Computed values

We ran r2SCAN+rVV10 on Sc3As2S (space group Immm, #71) and found that its E_f is -1.86 eV atom⁻¹.

When a neutral Ca vacancy (10-fold site) in Ca5Ag (space group C2/m) (36-atom cell) is calculated with DFT (r2SCAN), the DOS near E_F (about ±0.4 eV) is 0.996 states/eV per atom.

We ran r2SCAN+D3(BJ)-ATM on MgYPt4Al2 (space group R-3m, #166) and found that its DOS near E_F (about ±0.2 eV) is 0.400 states/eV per atom.

We ran DFT (LDA) on Y2CoZn (space group P4/mmm, #123) and found that its computed bandgap is 0.00 eV.

We ran PET-OMAD-S (machine-learned potential) on Y3Ag2Ga (space group C2/m, #12) and found that its atomic volume is 22.7 Å^3/atom.

When Cr7NiMo8B8 (space group Cm, #8) is calculated with HISS (remark: doubtful: it includes the strain energy of another functional's geometry), the ΔE_mix vs. P4/nbm CrMoB and P4/nbm NiMoB is 6.620 meV atom⁻¹.

When an isolated sheet of Hf4ZrS10 (space group C2/m, #12) (2 ML) is calculated with r2SCAN+D3(BJ), the conduction band minimum below the vacuum level is 5.18 eV.

We ran DFT (r2SCAN) on the (100) face of CoVS3 (space group P21/m, #11) (film thickness 5.8 Å) and found that its computed bandgap is 0.00 eV.

When the point defect Sn_{P} (site 4 of 5) in In4Al2P5Sb (space group P1, #1) (sublattice concentration 1/10) is calculated with SOGGA11 (remark: doubtful), the total spin moment m_s of the cell is 0.003 μ_B and the largest single-site spin moment (m_max) is 0.000 μ_B.

When Be2Hf (space group P6/mmm, #191) is calculated with DFT (LDA), the DOS near E_F (about ±0.2 eV) is 0.555 states/eV per atom and the mean magnitude of the group velocity on the Fermi surface is 4.766 10⁵ m/s.

When Sc2AsPO8 (space group Amm2, #38) is calculated with DFT (r2SCAN), the atomic volume is 12.3 Å^3/atom.

When Li3LaAg2Au2 (space group C2/m, #12) is calculated with DFT-PBEsol, the atomic volume is 18.5 Å^3/atom.

When the neutral point defect Mn_{Co} in inverse Heusler Mn2CoSb (32 atoms/cell) is calculated with PBEsol+DMFT, the largest lasting magnetic moment of any d shell in the paramagnetic regime is 3.308 μ_B and the maximum instantaneous local moment of a d shell is 3.497 μ_B.

We ran hybrid DFT (HSE06) on the neutral point defect V_{Cs} in CsRhSe2 (space group R3m, #160) (28 atoms/cell) and found that its computed largest E_g near the Fermi energy is 1.848 eV and its computed energy gap between occupied and unoccupied states is 0.000 eV.

We ran DFT-PBEsol on the (110) face of Tl4InBr5 (space group I4/m, #87) (film thickness 14.6 Å) and found that its E_surf is 0.11 J/m2.

When the point defect Na_{Sr} (3-fold site) in Sr7H12Cl2 (space group P-6, #174) (sublattice concentration 1/14) is calculated with mBJ, the total spin moment m_s of the cell is 1 μ_B and the largest single-site spin moment (m_max) is 0.041 μ_B.

We ran DFT-PBEsol on the (101) surface of Ba2Ag6As5 (space group I4/mmm) (8.9 Å film) and found that its E_vac − E_F is 4.17 eV.

When the point defect N_{O} in CsK4CuO2Se (space group P4/mmm, #123) (sublattice concentration 1/8) is calculated with HSE06+SOC (remark: doubtful), the computed largest E_g near the Fermi energy is 1.527 eV.

We ran vdW-DF3-opt2 on BaLaSb (space group I4/mmm, #139) and found that its atomic volume is 37.2 Å^3/atom.

We ran DFT-PBEsol on the (100) face of IrPd2Zn5 (space group I4/mmm, #139) (film thickness 3.9 Å) (remark: doubtful) and found that its DOS near E_F (about ±0.2 eV) is 0.472 states/eV per atom.

When the (010) face of Mg2CdO3 (space group Cc, #9) (film thickness 5.0 Å) is calculated with hybrid DFT (HSE06), the average distance from each atom to its closest neighbor is 1.928 angstrom, the film thickness t from the outermost nuclear positions is 3.170 angstrom and the minimum nearest-neighbour distance is 1.867 angstrom.

When the point defect Pt_{Na} in NaAg2BiBr6 (space group R3, #146) (sublattice concentration 1/4) is calculated with DFT-PBEsol, the energy of substitution is 4.57 eV.

We ran rVV10 on vanadium incorporated on the tin sublattice (site 1 of 4) in Sn4S3SeTe4 (space group P3m1, #156) (sublattice concentration 1/12) and found that its DOS near E_F (about ±0.4 eV) is 0.513 states/eV per atom.

We ran hybrid DFT (HSE06) on CuGa4 (space group P3121, #152) and found that its computed bandgap is 0.00 eV.

When Sc5As4Se (space group I4/m, #87) is calculated with DFT (LDA), the DOS near E_F (about ±0.4 eV) is 0.277 states/eV per atom.

When the (110) surface of TiTa (space group P4/mmm) (8.2 Å film) is calculated with DFT (r2SCAN), the E_vac − E_F is 3.49 eV.

When SnPtO4 (space group C2/m, #12) is calculated with OFR2, the computed bandgap is 2.14 eV.

When La substituting for Hf (site 3 of 3) in Hf3TiO8 (space group Pm) (1 in 12) is calculated with DFT (r2SCAN), the computed largest E_g near the Fermi energy is 2.321 eV and the computed energy gap between occupied and unoccupied states is 0.539 eV.

We ran DFT-PBEsol on InAu2Sb (space group R-3m, #166) and found that its minimum optical phonon frequency ω_min at the Γ point (imaginary modes negative) is 78.98 cm^-1.

We ran hybrid DFT (HSE06) on Ca3As2P (space group P-62m, #189) and found that its computed bandgap is 0.51 eV.

We ran TM on RbMgSb (space group P4/nmm) (remark: doubtful) and found that its hole effective mass (harmonic mean over directions) is 0.521 mₑ.

When the (010) face of Ti4Fe2As3 (space group Amm2, #38) (film thickness 16.6 Å) is calculated with DFT (r2SCAN) (remark: doubtful), the magnetic moment is 0.43 Bohr magnetons per atom.